Computed values

With SevenNet-0 (machine-learned potential), we obtain for BaSrTiRuO₆ (space group P4mm) (m/n superlattice, m = 1, n = 1) a ΔE_f of -2.47 eV/atom.
With PBEsol+D3(BJ), we obtain for ordered Sn₀.₅Si₀.₂₅Ge₀.₂₅C (space group P3m1) (m/n superlattice, m = 2, n = 2) an average electron effective mass of 0.34 m₀.
Calculations on an ultrathin sheet of molybdenum diselenide with PBE+D3(BJ) yield a conduction band minimum below the vacuum level of 3.74 eV.
Calculations on Co₂NiIrAl₄ (space group P4/mmm) (m/n superlattice, m = 1, n = 1) with GGA-PBEsol yield a volume per atom of 12.0 Å3/atom.
With r²SCAN, we obtain for NiSn (space group P6₃/mmc) a D(E) averaged from about 0.4 eV below to about 0.4 eV above E_F of 0.485 states/eV per atom.
Calculations on ordered Mg₀.₅Cd₀.₅S (space group I4̄2d) with revPBE yield an orientationally averaged effective hole mass (harmonic average) of 0.551 m₀.
With LDA, we obtain for an ultrathin sheet of Sb₂SeTe₂ (bilayer, twist angle 180°, Se above subsurface Te) a calculated E_g (direct) of 0.438 eV.
Calculations on ordered Ga₀.₅Al₀.₂₅In₀.₂₅As₀.₅Sb₀.₅ (space group Pm) (m/n superlattice, m = 1, n = 1) with PBE+D3(BJ) (remark: doubtful: it includes the strain energy of another functional's geometry) yield a ΔE_f of -0.18 eV/atom.
With PET-OMAD-S (machine-learned potential), we obtain for Ag₂Cu₄SnAu (space group P3m1) (m/n superlattice, m = 2, n = 2) a volume per atom of 15.3 Å3/atom.
Calculations on ordered Ge₀.₅Si₀.₅O₂ (space group P2₁) with GGA-PBE yield a volume per atom of 15.0 Å3/atom.
Calculations on TaInS₂ (space group P6̄m2) with rSCAN yield a D(E) averaged from about 0.4 eV below to about 0.4 eV above E_F of 0.314 states/eV per atom.
Calculations on ordered In₀.₅Al₀.₅N (space group Pmn2₁) with GGA-PBE yield a volume per atom of 13.1 Å3/atom.
Calculations on FeZnSb₂ (space group P3̄m1) with GGA-PBE yield a D(E) averaged from about 0.4 eV below to about 0.4 eV above E_F of 0.795 states/eV per atom, a spin polarization around the Fermi energy of -46.02 % and a maximum local spin moment of 1.015 μ_B.
With PBE+D3(BJ), we obtain for an ultrathin sheet of indium monotelluride (two monolayers stacked with a 180° twist, tellurium above indium) a VBM depth below vacuum of 5.06 eV.
Calculations on AgIr (space group P4/nmm) (m/n superlattice, m = 2, n = 2) with GGA-PBE yield a ΔE_f of 0.19 eV/atom.
Calculations on anti-Ruddlesden–Popper Ca₄As₂O with HSE06@PBE yield a calculated energy band gap of 2.12 eV.
Calculations on Al₃Ga₃P₂As₄ (space group Pmn2₁) (m/n superlattice, m = 2, n = 2) with GGA-PBE yield a ρ of 3.979 g/cm3, a mean nearest-neighbour distance of 2.438 Å, a length of lattice vector a of 4.010 Å, a b-axis lattice constant of 8.009 Å, a lattice constant c of 16.94 Å and a mean bond length at the Al site for 4-fold coordination of 2.448 Å.
With GGA-PBE, we obtain for ordered Sc₀.₅In₀.₅N (space group P3m1) (m/n superlattice, m = 4, n = 4) an orientationally averaged effective hole mass (harmonic average) of 1.251 m₀.
Calculations on ordered Ga₀.₇₅Al₀.₂₅P₀.₅Sb₀.₂₅As₀.₂₅ (space group Cm) (m/n superlattice, m = 1, n = 1) with PET-OMat-S (machine-learned potential) yield a ΔE_f of -0.32 eV/atom.
Calculations on cubic triniobium tin with LAK (remark: doubtful) yield a D(E) averaged from about 0.4 eV below to about 0.4 eV above E_F of 1.012 states/eV per atom.
With LDA, we obtain for A15 trimolybdenum silicide (space group Pm3̄n) a ρ of 9.245 g/cm3, a mean nearest-neighbour distance of 2.492 Å, a length of lattice vector a of 4.842 Å and a mean bond length at the Si site for 12-fold coordination of 2.707 Å. In experiments on Mo3Si (Pm-3n), the density is 8.97 g/cm³ (A15, from lattice constants, X-ray) and a = 4.89 Å (cubic).
With PBE+D3(BJ), we obtain for an ultrathin sheet of LaLuGeI₂ (remark: doubtful) a VBM depth below vacuum of 4.57 eV.
With TPSS, we obtain for an ultrathin sheet of GST124 (remark: doubtful) a VBM depth below vacuum of 4.53 eV.
With PET-OMat-S (machine-learned potential), we obtain for ordered Sn₀.₂₅Ge₀.₇₅Se₀.₅S₀.₅ (space group Pm) (m/n superlattice, m = 2, n = 2) a volume per atom of 24.0 Å3/atom.
Calculations on Zn₂GeSe₄ (space group I4̄2m) with HSE06@PBE yield a calculated energy band gap of 2.31 eV.
Calculations on FeNiB₂ (space group Pmc2₁) with r²SCAN yield a D(E) averaged from about 0.4 eV below to about 0.4 eV above E_F of 0.358 states/eV per atom.
With PET-OMAD-S (machine-learned potential), we obtain for HgZnSiSe₂S₂ (space group P4̄) (m/n superlattice, m = 2, n = 2) a compression modulus of 39 GPa.
Calculations on ordered InMg₀.₅Zn₀.₅SiN₃ (space group P1) (m/n superlattice, m = 1, n = 1) with r²SCAN yield a ρ of 5.321 g/cm3, a mean nearest-neighbour distance of 1.851 Å, a length of lattice vector a of 5.147 Å, a b-axis lattice constant of 5.670 Å, a lattice constant c of 5.670 Å and a mean bond length at the Zn site for 4-fold coordination of 2.066 Å.
Calculations on ordered YTa₀.₅Nb₀.₅O₄ (space group P2) (m/n superlattice, m = 1, n = 1) with MACE-MPA-0 (machine-learned potential) yield a Hill shear modulus of 61.54 GPa, a Young's modulus (Voigt–Reuss–Hill average) of 160.7 GPa, a highest Γ-point phonon frequency of the simulation cell of 766.2 cm⁻¹, a polycrystalline Poisson's ratio ν (Hill average) of 0.306, a longitudinal acoustic velocity (polycrystalline average) of 5.905 km/s and a transverse wave speed c_T in a polycrystalline solid of 3.124 km/s.
With MACE-MPA-0 (machine-learned potential), we obtain for ordered Cd₀.₅Mg₀.₂₅Zn₀.₂₅O (space group P4̄m2) (m/n superlattice, m = 1, n = 1) a volume per atom of 14.5 Å3/atom.
Calculations on Mo4S4Se3Te (space group Pm) with rSCAN yield an orientationally averaged effective hole mass (harmonic average) of 0.931 m₀.
With GGA-PBE, we obtain for Pt3SnPbTeS (space group R3m) (2 + 2 superlattice) a volume per atom of 23.2 Å3/atom.